Calculated properties

crystal; space group; system; method; energy relative to the unstrained structure [meV/atom]; average of the two in-plane principal stresses (tension taken as positive) [GPa]
InNbO4; Pnc2; -2.4% biaxial strain in the (001) plane; PET-OMat-S (machine-learned potential); 11.74; -6.139